DFT results

According to r2SCAN meta-GGA, Mn1 S2 Sc2 Se2 in Cm has an elastic stiffness C11 of 93.0 GPa, an elastic stiffness C12 of 27.7 GPa, an elastic stiffness C13 of 46.1 GPa, an elastic stiffness C22 of 126 GPa, an elastic stiffness C23 of 40.3 GPa and an elastic stiffness C33 of 108 GPa.
According to r²SCAN+rVV10, C26H22Ag2F14O4S2 in P-1 has an elastic stiffness C24 of 3.7 GPa, an elastic stiffness C25 of 1.6 GPa, an elastic stiffness C26 of -2.2 GPa, an elastic stiffness C34 of 1.3 GPa, an elastic stiffness C35 of 2.2 GPa and an elastic stiffness C36 of 2.6 GPa.
At the r2SCAN meta-GGA level, Al2 Ba1 Zn3 in Cmcm shows an elastic stiffness C44 of 14.7 GPa, an elastic stiffness C55 of 26.2 GPa and an elastic stiffness C66 of 41.5 GPa.
At the r2SCAN meta-GGA level, Rh1 Si3 Y2 in Fmmm shows an elastic stiffness C11 of 159 GPa, an elastic stiffness C12 of 43.7 GPa, an elastic stiffness C13 of 50.7 GPa, an elastic stiffness C22 of 273 GPa, an elastic stiffness C23 of 89.9 GPa and an elastic stiffness C33 of 263 GPa.
At the r²SCAN+rVV10 level, C12H10N2S2 in P21 shows an elastic stiffness C44 of 4.4 GPa, an elastic stiffness C55 of 2.6 GPa, an elastic stiffness C66 of 12.8 GPa, an elastic stiffness C15 of -0.2 GPa, an elastic stiffness C25 of -0.2 GPa and an elastic stiffness C35 of 1.1 GPa.
According to r2SCAN meta-GGA, Cu1 Mn2 Rh1 in Pmm2 has an elastic stiffness C44 of 99.3 GPa, an elastic stiffness C55 of 60.9 GPa and an elastic stiffness C66 of 118 GPa.
At the r²SCAN+rVV10 level, Ca3 La1 Sr2 Te6 in C2/m shows an elastic stiffness C44 of 44.3 GPa, an elastic stiffness C55 of 21.9 GPa, an elastic stiffness C66 of 19.2 GPa, an elastic stiffness C15 of 10.7 GPa, an elastic stiffness C25 of -6.3 GPa and an elastic stiffness C35 of -4.9 GPa.
At the r2SCAN meta-GGA level, Rh5Ir in C2/m shows an elastic stiffness C46 of 0.5 GPa.
At the r2SCAN meta-GGA level, Ni1 P1 Pd1 in P$\bar{6}$2m shows an elastic stiffness C11 of 252 GPa, an elastic stiffness C12 of 168 GPa, an elastic stiffness C13 of 156 GPa, an elastic stiffness C33 of 230 GPa and an elastic stiffness C44 of 14.5 GPa.
According to r2SCAN meta-GGA, Ir2 Y3 Zn9 in Immm has an elastic stiffness C44 of 30.6 GPa, an elastic stiffness C55 of 62.4 GPa and an elastic stiffness C66 of 54.0 GPa.
According to r²SCAN+U, Cr1 F3 in Pnma has an elastic stiffness C11 of 115 GPa, an elastic stiffness C12 of -3.9 GPa, an elastic stiffness C13 of 45.9 GPa, an elastic stiffness C22 of 192 GPa, an elastic stiffness C23 of -26.6 GPa and an elastic stiffness C33 of 82.8 GPa.
According to r2SCAN meta-GGA, CaAl2Si2O8 in P21 has an elastic stiffness C46 of 3.8 GPa.
According to r2SCAN meta-GGA, Al1 Mg2 in P$\bar{6}$2m has an elastic stiffness C11 of 94.3 GPa, an elastic stiffness C12 of 34.0 GPa, an elastic stiffness C13 of 34.5 GPa, an elastic stiffness C33 of 68.6 GPa and an elastic stiffness C44 of 20.3 GPa.
According to r²SCAN+rVV10, Ba3 In1 Zn1 in Cmcm has an elastic stiffness C11 of 41.4 GPa, an elastic stiffness C12 of 9.8 GPa, an elastic stiffness C13 of 5.0 GPa, an elastic stiffness C22 of 23.0 GPa, an elastic stiffness C23 of 9.7 GPa and an elastic stiffness C33 of 41.3 GPa.
At the r²SCAN+U level, Ni15 O28 in P1 shows an elastic stiffness C24 of 13.4 GPa, an elastic stiffness C25 of -7.8 GPa, an elastic stiffness C26 of -64.9 GPa, an elastic stiffness C34 of 32.2 GPa, an elastic stiffness C35 of 26.8 GPa and an elastic stiffness C36 of -28.4 GPa.
At the r2SCAN meta-GGA level, Al1 Si1 Zr4 in P4/mcc shows an elastic stiffness C11 of 178 GPa, an elastic stiffness C12 of 77.7 GPa, an elastic stiffness C13 of 80.9 GPa, an elastic stiffness C33 of 216 GPa, an elastic stiffness C44 of 96.3 GPa and an elastic stiffness C66 of 73.0 GPa.